Calculated properties

LAK on r²SCAN geometries predicts that an O atom (bonded to 3 In and 1 Zn; 2.98 Å from the defect) at an O vacancy (charge 0; the missing O was bonded to 3 In and 1 Ga; nearest metals In at 2.2 Å, Ga at 2.2 Å, In at 2.4 Å, In at 2.8 Å and In at 3.0 Å) in amorphous InGaZnO4 of low density (5.53 g/cm³) (remark: such values missed their lab check; a learned potential made the glass) has a ¹⁷O quadrupole coupling constant (C_Q) of 1.36 MHz.